r²SCAN gives ZrVAg(100) surface (space group No. 129) (10.7 Å film) an avg. NN distance r_NN of 2.704 Å, a z_max − z_min of the slab's atomic positions of 9.186 Å and a minimum interatomic distance of 2.391 Å.
r²SCAN gives a neutral vacant S site (site 3 of 4) in a sheet of Hf2ZrS4Se2 (27-atom cell) (remark: doubtful) a M_tot per cell of 0.500 μ_B and a largest local magnetic moment (spin contribution) of 0.056 μ_B.
BEEF-vdW gives iridium monosilicide(010) surface (space group No. 14) (20.5 Å film) an electronic density of states near the Fermi level (within about 0.2 eV) of 0.198 states/eV per atom.
AM05 predicts that neutral antisite Y on the Na sublattice (site 2 of 2) in KNa2YCl6 (space group No. 146) (30-atom cell, from the pure elements) (remark: doubtful: it includes the strain energy of another functional's geometry) has an E_form of 2.19 eV.
SevenNet-0 (machine-learned potential) predicts that FeCo2Pt3Ni2 (space group No. 99) has an isotropic shear modulus μ (Hill approximation) of 56.68 GPa, an isotropic Young's modulus in the Voigt–Reuss–Hill (VRH) scheme of 154.7 GPa, a c11 of 305.3 GPa, a c12 of 143.2 GPa, a c13 of 163.6 GPa and a c33 of 199.1 GPa.
GAM predicts that ordered Hg0.625Zn0.375Te (space group No. 1) has a calculated HOMO-LUMO gap of 0.038 eV.
GGA-PBEsol gives neutral interstitial Y in Y3PtAl3Si2 (space group No. 189) (27-atom cell) an electronic density of states near the Fermi level (within about 0.4 eV) of 0.419 states/eV per atom.
HSE predicts that Co2MoSi3(11-20) surface (space group No. 160) (5.7 Å film) has a valence band maximum below the vacuum level of 4.74 eV.
HSE gives MnAl3(100) surface (space group No. 136) (15.5 Å film) (remark: doubtful) an electron work function of 3.68 eV.
GGA-PBEsol predicts that a slab model of the (110) surface of Co2Pt (about 7 Å thick ({100} on the underlying cubic axes)) has a net spin moment of 1.33 μB per atom.
GGA-PBEsol predicts that the (111) surface of RhNi3 (space group Pm-3m) (6.2 Å film) has an electron work function of 5.16 eV.
r²SCAN gives TaW4Ir5 (space group No. 123) a unit cell dimension a of 2.776 Å, a cell parameter along the c axis of 19.54 Å, a mass per unit volume of 20.70 g/cm³, an avg. NN distance r_NN of 2.744 Å and a minimum interatomic distance of 2.726 Å.
r²SCAN gives Ti2TaW2Mo4(100) surface (space group No. 12) (19.1 Å film) an electronic density of states near the Fermi level (within about 0.2 eV) of 0.801 states/eV per atom.
N12 gives a Pb atom occupying an In lattice site (10-fold site) in NiIn5 (space group No. 140) (1 in 20) (remark: doubtful: it includes the strain energy of another functional's geometry) a substitutional energy of 0.52 eV.
SG4 gives ordered Al0.25In0.75O (space group No. 38) (remark: doubtful) a directionally averaged hole effective mass (harmonic mean) of 0.312 m₀.
r2SCAN+D3(BJ) predicts that ordered NaCl0.8Br0.2(010) surface (space group No. 12) (8.0 Å film) has an electron affinity (EA) of 1.58 eV.
HISS+SOC gives a free-standing 2D crystal of Cu2HfSe3 (space group No. 11) (2 layers) an average electron effective mass of 0.40 m₀.
GGA-PBEsol predicts that MgHg2Zn2Se5 (space group No. 119) has a c13 of 47.96 GPa, a c33 of 70.45 GPa, a c44 of 24.69 GPa, a Poisson's ratio (Hill) of 0.351, a longitudinal acoustic velocity (polycrystalline average) of 3.593 km/s and a transverse elastic wave velocity in the polycrystal of 1.723 km/s.
r2SCAN+D3(BJ) predicts that a neutral vacant C site (2-fold site) in calcium squarate (space group No. 141) (36-atom cell) has a M_tot per cell of 2 μ_B and a largest local magnetic moment (spin contribution) of 0.688 μ_B.
r²SCAN predicts that a neutral vacant Se site (next to 3 Cr) in Cr3GaHfSe8 (space group No. 160) (26-atom cell) has an average outward relaxation of the first-neighbor shell around the defect of 0.095 Å and a displacement d_max of the most displaced host atom of 0.095 Å.
HSE predicts that Mg6InBi5 (space group P-1) has an electronic density of states near the Fermi level (within about 0.4 eV) of 0.303 states/eV per atom.
HSEsol predicts that RbGdTe4(100) surface (space group No. 125) (13.5 Å film) has a valence band maximum below the vacuum level of 4.89 eV.
HSE gives Mg4AgGa5 (space group P4/mmm) (remark: doubtful: it includes the strain energy of another functional's geometry) a formation energy per atom of -0.10 eV/atom.
AM05 gives a neutral vacant As site (site 4 of 5) in In5GaNAs5 (space group No. 1) (24-atom cell, from the pure elements) (remark: doubtful: it includes the strain energy of another functional's geometry) an E_form of 2.04 eV.
r²SCAN predicts that rhombohedral neodymium oxyfluoride(0001) surface (13.0 Å film) (remark: doubtful: the cell isn't fully relaxed) has a largest local magnetic moment (spin contribution) of 2.918 μ_B.
r2SCAN+SOC predicts that HfZr5N5(100) surface (space group No. 12) (4.8 Å film) has an electron work function of 2.93 eV.
MACE-MPA-0 (machine-learned potential) predicts that CrAl2 (space group No. 141) has a formation energy per atom of -0.05 eV/atom.
PBEsol+DMFT gives a Cd atom occupying a Cu lattice site in Cu2MnGeS4 (space group No. 121) (1 in 8) a largest paramagnetic-state d-shell local moment at long times of 4.739 μ_B and a largest equal-time local magnetic moment of any d shell of 4.768 μ_B.
r²SCAN predicts that neutral interstitial Sn in Pd3Sn2S2 (space group No. 199) (28-atom cell) has a displacement d_max of the most displaced host atom of 2.437 Å.
r²SCAN gives ordered W0.25Mo0.75C (space group No. 31) a cell volume per atom of 10.4 Å³ per atom.
GGA-PBEsol predicts that Ba3Se2Po (space group No. 164) (remark: without LO-TO splitting) has a highest optical phonon frequency at Γ of 145 cm-1.
HSE gives HfPd3(0001) surface (space group No. 166) (4.6 Å film) a calculated E_gap of 0.00 eV.